Simulation summary

| Formula | Symmetry | Case | Functional | Remark | Result |
|---|---|---|---|---|---|
| 2H-MoSe2 | P63/mmc | Pt substituting for Mo, 1 in 8 | PBEsol+DMFT | - | largest lasting magnetic moment of any d shell in the paramagnetic regime 0.091 Bohr magnetons; maximum instantaneous local moment of a d shell 1.779 Bohr magnetons |
| Ba2LaRuO6 | R-3, no. 148 | Pt_Ru defect, substituted fraction x = 1/4 | PBEsol+DMFT | not the ground state | largest lasting magnetic moment of any d shell in the paramagnetic regime 2.345 Bohr magnetons; maximum instantaneous local moment of a d shell 2.670 Bohr magnetons |
| wolframite-type MgMoO4 | P2/c | Ir substituting for Mg, 1 in 4 | PBEsol+DMFT | - | largest lasting magnetic moment of any d shell in the paramagnetic regime 0.295 Bohr magnetons; maximum instantaneous local moment of a d shell 1.588 Bohr magnetons |
| Rb2LiCrI6 | P-3m1, no. 164 | - | PBEsol+DMFT | - | largest lasting magnetic moment of any d shell in the paramagnetic regime 3.373 Bohr magnetons; maximum instantaneous local moment of a d shell 3.553 Bohr magnetons |
| FeCo3Ga2 | P4/mmm, no. 123 | - | PBEsol+DMFT | - | largest lasting magnetic moment of any d shell in the paramagnetic regime 2.522 Bohr magnetons; maximum instantaneous local moment of a d shell 2.745 Bohr magnetons |
| MgMn5O8 | I-4m2, no. 119 | - | PBEsol+DMFT | not the ground state | largest lasting magnetic moment of any d shell in the paramagnetic regime 4.797 Bohr magnetons; maximum instantaneous local moment of a d shell 4.818 Bohr magnetons |
| SrTaNiAs2 | F222, no. 22 | - | PBEsol+DMFT | - | largest lasting magnetic moment of any d shell in the paramagnetic regime 0.082 Bohr magnetons; maximum instantaneous local moment of a d shell 0.991 Bohr magnetons; quasiparticle mass renormalization 1.106 |
| Mg2RuIn | P63/mmc | Sn substituting for In, 1 in 8 | PBEsol+DMFT | - | largest lasting magnetic moment of any d shell in the paramagnetic regime 0.101 Bohr magnetons; maximum instantaneous local moment of a d shell 1.345 Bohr magnetons |
| cobalt | P6/mmm, no. 191 | (10-10) face, 11.2 Å thick | PBEsol+DMFT | - | largest lasting magnetic moment of any d shell in the paramagnetic regime 1.154 Bohr magnetons; maximum instantaneous local moment of a d shell 1.730 Bohr magnetons; quasiparticle mass renormalization 2.585 |
| TaNiSi | P-62m | As substituting for Si (next to 3 Ni and 6 Ta), 16.7% As | PBEsol+DMFT | - | largest lasting magnetic moment of any d shell in the paramagnetic regime 0.063 Bohr magnetons; maximum instantaneous local moment of a d shell 1.016 Bohr magnetons |
| copper(II) tantalate | Imm2, no. 44 | Ag_Cu defect, substituted fraction x = 1/4 | PBEsol+DMFT | - | largest lasting magnetic moment of any d shell in the paramagnetic regime 0.843 Bohr magnetons; maximum instantaneous local moment of a d shell 0.948 Bohr magnetons |
| CoNiZnGe | F-43m | (110) surface, 6.0 Å film | PBEsol+DMFT | - | largest lasting magnetic moment of any d shell in the paramagnetic regime 0.364 Bohr magnetons; maximum instantaneous local moment of a d shell 1.440 Bohr magnetons; quasiparticle mass renormalization 1.545 |
| CsVI3 | P6_3/mmc, no. 194 | (10-10) face, 13.8 Å thick | PBEsol+DMFT | not the ground state | largest lasting magnetic moment of any d shell in the paramagnetic regime 3.003 Bohr magnetons; maximum instantaneous local moment of a d shell 3.089 Bohr magnetons |
| La2Cu9Mn3As7 | P-6, no. 174 | Ba_La defect (18-fold site), substituted fraction x = 1/4 | PBEsol+DMFT | not the ground state | largest lasting magnetic moment of any d shell in the paramagnetic regime 3.705 Bohr magnetons; maximum instantaneous local moment of a d shell 3.817 Bohr magnetons |
| ZnCu3O4 | Pm-3m, no. 221 | - | PBEsol+DMFT | - | largest lasting magnetic moment of any d shell in the paramagnetic regime 0.922 Bohr magnetons; maximum instantaneous local moment of a d shell 0.963 Bohr magnetons |
| Ni3Fe | P63/mmc | - | PBEsol+DMFT | - | largest lasting magnetic moment of any d shell in the paramagnetic regime 2.519 Bohr magnetons; maximum instantaneous local moment of a d shell 2.750 Bohr magnetons |
| cubic perovskite BaNbO3 | Pm-3m, no. 221 | Mn_Nb defect, 12.5% Mn doping | PBEsol+DMFT | - | largest lasting magnetic moment of any d shell in the paramagnetic regime 4.796 Bohr magnetons; maximum instantaneous local moment of a d shell 4.817 Bohr magnetons |
| MoVSe4 | Pmma, no. 51 | neutral Se_V defect, supercell of 24 atoms | PBEsol+DMFT | - | largest lasting magnetic moment of any d shell in the paramagnetic regime 0.560 Bohr magnetons; maximum instantaneous local moment of a d shell 1.892 Bohr magnetons |
| Zr4Rh3Co | Pm | - | PBEsol+DMFT | - | largest lasting magnetic moment of any d shell in the paramagnetic regime 0.125 Bohr magnetons; maximum instantaneous local moment of a d shell 1.436 Bohr magnetons; quasiparticle mass renormalization 1.077 |
| Hf4TiS10 | P-3m1 | neutral S vacancy (site 2 of 5), 45-atom cell | PBEsol+DMFT | - | largest lasting magnetic moment of any d shell in the paramagnetic regime 0.384 Bohr magnetons; maximum instantaneous local moment of a d shell 1.487 Bohr magnetons |
| Y2FeIrGa4 | Amm2, no. 38 | (0 1 0) face, 8.4 Å thick | PBEsol+DMFT | not the ground state | largest lasting magnetic moment of any d shell in the paramagnetic regime 2.424 Bohr magnetons; maximum instantaneous local moment of a d shell 2.641 Bohr magnetons |
| CuCrO2 | Cmcm | neutral Cu vacancy, 32-atom cell | PBEsol+DMFT | - | largest lasting magnetic moment of any d shell in the paramagnetic regime 2.889 Bohr magnetons; maximum instantaneous local moment of a d shell 3.043 Bohr magnetons |
| RuCoCuAl | F-43m | - | PBEsol+DMFT | - | largest lasting magnetic moment of any d shell in the paramagnetic regime 0.621 Bohr magnetons; maximum instantaneous local moment of a d shell 1.513 Bohr magnetons |
| Mn3CoSi4 | R3, no. 146 | - | PBEsol+DMFT | - | largest lasting magnetic moment of any d shell in the paramagnetic regime 0.632 Bohr magnetons; maximum instantaneous local moment of a d shell 1.965 Bohr magnetons |